Computed values

When a Ga atom (bonded to 4 O; 3.03 Å from the defect) at interstitial H (charge -1; as a hydroxyl; nearest metals Ga at 2.4 Å, Ga at 2.6 Å, Zn at 2.7 Å, Ga at 3.0 Å and Ga at 3.2 Å) in gallium zinc oxide (amorphous, 5 Ga per 1 Zn) is calculated with LAK on r2SCAN geometries (remark: such values missed their lab check; a learned potential made the glass; metals trap two of the electrons; includes a lasting rearrangement of the glass), the quadrupole coupling C_Q of ⁷¹Ga is -22.5 MHz.

When a Ga atom (bonded to 4 O at 1.82 to 1.88 Å) in gallium zinc oxide (amorphous, 2 Ga per 1 Zn) (defect-free, quenched sample 5) is calculated with LAK on r2SCAN geometries (remark: such values missed their lab check; a learned potential made the glass), the quadrupole coupling C_Q of ⁷¹Ga is -23.3 MHz.